Simulation summary

single-layer ZrSe2 stacked on polar single-layer In2S3 with the α-In2Se3 structure (1×1 on 1×1 unit cells, polar layer strained to match, value with its dipole toward ZrSe2 minus value with it pointing away) was studied in rev-vdW-DF2 (remark: not checked against measurements; rough, as the gap is nearly or fully closed), where its change in the electrostatic potential step ΔV (vacuum above minus vacuum below) equals 2.813 V. single-layer ZrS2 stacked on polar single-layer Ga2Se3 with the α-In2Se3 structure (1×1 on 1×1 unit cells, polar layer strained to match, value with its dipole toward ZrS2 minus value with it pointing away) was studied in rev-vdW-DF2 (remark: not checked against measurements; rough, as the gap is nearly or fully closed), where its change in the electrostatic potential step ΔV (vacuum above minus vacuum below) equals 1.583 V.